Computed values

We ran r²SCAN on V₃BN [P-3m1, No. 164] and found that its mass density is 5.84 g/cm3, its E_compound − E_competing phases is 189 meV/atom, its cohesive energy is 5.83 eV/atom and its total DOS at the Fermi energy is 0.56 per eV per atom.
When LiScRhSb [F-43m] is calculated with GGA-PBEsol, the average volume per atom is 16.1 Å³ per atom.
We ran r²SCAN on BiIrTe6 [R-3] and found that its magnetic moment is 0.00 μB per atom.
When ZnPd₃O₇ [P-1, No. 2] is calculated with r²SCAN, the shear modulus μ is 45 GPa and the elastic modulus is 118 GPa.
We ran r²SCAN on ReP₃(011) [Pnma, No. 62] and found that its surface formation energy is 1.26 J/m2.
When InTaO3 [R-3] is calculated with TASK, the calculated direct–fundamental bandgap difference (TASK) is 0.49 eV.
We ran r²SCAN on CdSbAs [Pna2₁, No. 33] (temperature: 300) and found that its lattice thermal conductivity along [001] at 300 K obtained by solving the BTE with r2SCAN force constants is 3.64 W m⁻¹ K⁻¹.
When KLi2YP2 [P-3m1] is calculated with r2SCAN+rVV10, the average volume per atom is 21.1 Å³ per atom.
When calcium chromate(V) (Ca₃Cr₂O₈) [C2/c, No. 15] is calculated with GGA-PBEsol, the ΔHf is -2.53 eV/atom.
We ran r²SCAN on pentacopper silicide (Cu₅Si) [P-62m, No. 189] and found that its compression modulus is 167 GPa.
When Sc₃S₄ [Cmmm, No. 65] is calculated with GGA-PBEsol, the resistivity of a square wire of width 8 nm at 300 K is 40.1 micro-ohm cm.
When Rb₇NbBi₂Sb₂ [P2₁, No. 4] is calculated with r2SCANh, the average volume per atom is 44.2 Å³ per atom.
When Mn₂Co₄AlSi [R-3m, No. 166] is calculated with r²SCAN, the largest atom-resolved magnetic moment is 2.94 μ_B, the saturation magnetization is 1.18 T, the magnitude of the spin polarisation P at the Fermi energy is 90 % and the E(lowest non-FM order) − E(FM) is 36 meV per magnetic atom.
We ran r²SCAN on BiScO₄ [P2/c, No. 13] and found that its magnetic moment is 0.00 μB per atom.
We ran HSE on aluminum orthoniobate (AlNbO₄) [I4₁md, No. 109] and found that its magnetic moment is 0.00 μB per atom.
We ran r²SCAN on Hf3Be4C5 [R-3m] and found that its shear modulus μ is 205 GPa and its elastic modulus is 474 GPa.
When Sn₂GeTe₃ [P3m1, No. 156] (temperature: 300) is calculated with GGA-PBEsol, the κ_lat,c (300 K, BTE, PBEsol) is 1.74 W m⁻¹ K⁻¹.
When Rb₂Sn₂S₃ [I2₁3, No. 199] is calculated with a model fitted to full electron-phonon transport (PBEsol, on bands fitted to HSE06's, with spin-orbit coupling), the optimal orientation-averaged p-type S²σ from a model fitted to full e-ph matrix elements is 2.7 μW/(cm K²) and the maximum n-type power factor (direction-averaged, from a model fitted to full matrix elements) is 3.2 μW/(cm K²).
We ran HSE on KInHf₂N₄ [R-3m, No. 166] (temperature: 300) and found that its BTE-predicted c-direction phonon thermal conductivity κph at 300 K in HSE06 is 3.87 W m⁻¹ K⁻¹.
When Rh2O3(II)-type chromic oxide is calculated with r2SCAN+U, the magnetic moment is 0.00 μB per atom.
When Y₄In₃SnN₄ [P4/nmm, No. 129] is calculated with r²SCAN, the magnetic moment is 0.00 μB per atom.
When Rb₂MgI₄ [P2₁/m, No. 11] is calculated with r2SCAN+rVV10, the mass density is 3.76 g/cm3, the E_compound − E_competing phases is 8 meV/atom and the cohesive energy is 2.81 eV/atom.
We ran HSE06+D3 on Ca2MgBe2P2S2 [P-3m1] and found that its ΔHf is -1.37 eV/atom.
We ran r2SCAN with independent particles and HSE06's gap on Y₄Si₃H₄Br₄F₁₀ [P-1, No. 2] and found that its Abbe number is 29.5, its polarization-dependent absorption edge shift is 1.48 eV, its IPA optical dielectric constant is 3.03, its theoretical maximum solar cell efficiency for a film 500 nm thick is 0.0 % and its absorption coefficient at 589 nm is 0.00 per μm.